DFT results

compound & symmetry & functional & mass density [g/cc] & decomposition energy (negative if stable) [meV/atom] & atomization energy per atom [eV per atom] & electronic DOS g(E_F) [per eV per atom] \\
\hline
AlP₄Ti₃ & P3̄m1, No. 164 & r2SCAN+rVV10 & 3.70 & 83 & 5.18 & 0.35 \\